Calculated properties

monoclinic RbAg2AuS2 in C2/c by HSE06 -> energy relative to the C2/m order with 67% unlike pairs 0.437 meV/atom